{"formula": "trigonal HgO", "sg": "P3_221", "xc": "r2SCAN and r2SCAN+rVV10", "remark": "signs depend on the cell's orientation", "lattice-mediated part of the Pockels coefficient r11 [pm/V]": 1.32, "lattice-mediated part of the Pockels coefficient r41 [pm/V]": -0.89}
{"formula": "monoclinic ZnAgAsS3", "sg": "Cc", "xc": "DFT (r2SCAN)", "remark": "signs depend on the cell's orientation", "lattice-mediated part of the Pockels coefficient r33 [pm/V]": 4.19, "lattice-mediated part of the Pockels coefficient r42 [pm/V]": 2.39, "lattice-mediated part of the Pockels coefficient r31 [pm/V]": -1.80, "lattice-mediated part of the Pockels coefficient r11 [pm/V]": -0.45, "lattice-mediated part of the Pockels coefficient r62 [pm/V]": -0.08, "lattice-mediated part of the Pockels coefficient r21 [pm/V]": -0.04}
{"formula": "cubic GaIn3P4", "sg": "P-43m", "xc": "DFT (r2SCAN)", "remark": "signs depend on the cell's orientation", "lattice-mediated part of the Pockels coefficient r41 [pm/V]": 0.69}
{"formula": "tetragonal In2CdSe4", "sg": "I-42m", "xc": "r2SCAN and r2SCAN+rVV10", "remark": "signs depend on the cell's orientation", "lattice-mediated part of the Pockels coefficient r41 [pm/V]": 0.52, "lattice-mediated part of the Pockels coefficient r63 [pm/V]": 0.61}
{"formula": "tetragonal CdAs2", "sg": "I4_122", "xc": "r2SCAN and r2SCAN+rVV10", "remark": "signs depend on the cell's orientation", "lattice-mediated part of the Pockels coefficient r41 [pm/V]": -0.41}
{"formula": "rhombohedral GaSb3P6O24", "sg": "R3", "xc": "DFT (r2SCAN)", "remark": "signs depend on the cell's orientation", "lattice-mediated part of the Pockels coefficient r33 [pm/V]": -0.21, "lattice-mediated part of the Pockels coefficient r22 [pm/V]": 0.12, "lattice-mediated part of the Pockels coefficient r51 [pm/V]": -0.13, "lattice-mediated part of the Pockels coefficient r11 [pm/V]": -0.03, "lattice-mediated part of the Pockels coefficient r13 [pm/V]": 0.01, "lattice-mediated part of the Pockels coefficient r41 [pm/V]": -0.03}
{"formula": "K2Sn2O3", "sg": "I213", "xc": "DFT (r2SCAN)", "remark": "signs depend on the cell's orientation", "lattice-mediated part of the Pockels coefficient r41 [pm/V]": 0.17}
{"formula": "cubic Zn4P6N12Se", "sg": "I-43m", "xc": "DFT (r2SCAN)", "remark": "signs depend on the cell's orientation", "lattice-mediated part of the Pockels coefficient r41 [pm/V]": -0.13}
{"formula": "rhombohedral ZrIn2CaO6", "sg": "R3", "xc": "DFT (r2SCAN)", "remark": "signs depend on the cell's orientation", "lattice-mediated part of the Pockels coefficient r33 [pm/V]": -2.15, "lattice-mediated part of the Pockels coefficient r11 [pm/V]": -1.34, "lattice-mediated part of the Pockels coefficient r13 [pm/V]": -0.54, "lattice-mediated part of the Pockels coefficient r51 [pm/V]": -0.37, "lattice-mediated part of the Pockels coefficient r41 [pm/V]": 0.41, "lattice-mediated part of the Pockels coefficient r22 [pm/V]": 0.57}
{"formula": "tetragonal BeAg2SiSe4", "sg": "I-4", "xc": "DFT (r2SCAN)", "remark": "signs depend on the cell's orientation", "lattice-mediated part of the Pockels coefficient r41 [pm/V]": -1.06, "lattice-mediated part of the Pockels coefficient r63 [pm/V]": -0.64, "lattice-mediated part of the Pockels coefficient r13 [pm/V]": -0.01, "lattice-mediated part of the Pockels coefficient r51 [pm/V]": 0.32}
{"formula": "monoclinic Mg3SeS2", "sg": "Cc", "xc": "DFT (r2SCAN)", "remark": "signs depend on the cell's orientation", "lattice-mediated part of the Pockels coefficient r33 [pm/V]": -0.79, "lattice-mediated part of the Pockels coefficient r21 [pm/V]": -0.57, "lattice-mediated part of the Pockels coefficient r62 [pm/V]": -0.57, "lattice-mediated part of the Pockels coefficient r11 [pm/V]": 0.56, "lattice-mediated part of the Pockels coefficient r13 [pm/V]": 0.41, "lattice-mediated part of the Pockels coefficient r23 [pm/V]": 0.40}
{"formula": "Cu2ZnSiTe2Se2", "sg": "C2", "xc": "DFT (r2SCAN)", "remark": "signs depend on the cell's orientation", "lattice-mediated part of the Pockels coefficient r32 [pm/V]": 0.33, "lattice-mediated part of the Pockels coefficient r43 [pm/V]": 0.03, "lattice-mediated part of the Pockels coefficient r41 [pm/V]": 0.16, "lattice-mediated part of the Pockels coefficient r52 [pm/V]": -0.08, "lattice-mediated part of the Pockels coefficient r63 [pm/V]": -0.03, "lattice-mediated part of the Pockels coefficient r22 [pm/V]": 0.59}